Simulation summary

rev-vdW-DF2//r2SCAN+rVV10 predicts that N adsorbed on Ge(100)-(2×1):H, one H per dimer atom (coverage 0.78 per nm², reacted: NH (with H from the surface, on Ge)) (remark: not checked against measurements; other products may be lower) has an adsorption energy with surface reaction, referenced to the gas-phase molecule (exothermic negative) of -4.16 eV. r2SCAN+rVV10 predicts that SF<sub>6</sub> on Mo(110) bearing a (2×1) half layer of O at threefold sites (coverage 0.89 per nm², reacted: split into SF3 (on O) and 3 × F (on Mo), 3 S-F bonds opened) (remark: not checked against measurements; other products may be lower) has an adsorption energy with surface reaction, referenced to the gas-phase molecule (exothermic negative) of -4.49 eV. r2SCAN+rVV10 gives SiH<sub>3</sub>Cl on clean C54-TiSi<sub>2</sub>(001) (coverage 0.64 per nm², reacted: split into SiH3 (on Si and Ti) and Cl (on Ti), 1 Si-Cl bond opened) (remark: not checked against measurements; the thin slab distorts; the surface is metastable, as it has a lower form; other products may be lower) an adsorption energy with surface reaction, referenced to the gas-phase molecule (exothermic negative) of -2.46 eV. r2SCAN+rVV10 predicts that AlMe3 adsorbed on bare θ-TaN(0001), ending in Ta (coverage 1.12 per nm², reacted: split into AlC3H8 (on Ta) and H (on Ta), 1 C-H bond opened) (remark: this method missed its lab check; counts from the monomer, though the vapour can be largely dimers; the surface is metastable, as it has a lower form; other products may be lower) has an adsorption energy with surface reaction, referenced to the gas-phase molecule (exothermic negative) of -4.61 eV. ωB97M-V//r2SCAN+rVV10 gives HCl/GaAs(110)-(OH,H) with one OH on every top Ga and one H on every top As (coverage 0.74 per nm², reacted: split into Cl (on Ga) and OH2 (with OH from the surface, unbound), 1 Cl-H bond opened) (remark: not checked against measurements; the surface is metastable, as it has a lower form) an adsorption energy with surface reaction, referenced to the gas-phase molecule (exothermic negative) of -1.36 eV. r2SCAN+rVV10 gives Al2Cl6 adsorbed on α-cristobalite SiO2(101) with 4.9 single silanols per nm² (coverage 0.61 per nm², reacted: split into 2 × AlCl3 (on O), 2 Al-Cl bonds opened) (remark: this method missed its lab check; other products may be lower) an adsorption energy with surface reaction, referenced to the gas-phase molecule (exothermic negative) of -1.90 eV. rev-vdW-DF2 gives Cr(CO)<sub>6</sub> on the bare iridium (111) surface (coverage 0.98 per nm², reacted: split into CrC4O4 (on Ir) and 2 × CO (on Ir), 2 Cr-C bonds opened) (remark: the same calculation in r2SCAN+rVV10 missed its lab check; other products may be lower) an adsorption energy with surface reaction, referenced to the gas-phase molecule (exothermic negative) of -3.86 eV. RPBE-D3//r2SCAN+rVV10 predicts that Zr(NMe2)4 adsorbed on β-Si3N4(0001) with 6.0 F and 6.0 NH per nm² (coverage 0.67 per nm², reacted: split into ZrC6H18N3F (with F from the surface, unbound) and C2H6N (on Si), 1 Zr-N bond opened) (remark: not checked against measurements; other products may be lower) has an adsorption energy with surface reaction, referenced to the gas-phase molecule (exothermic negative) of -1.38 eV.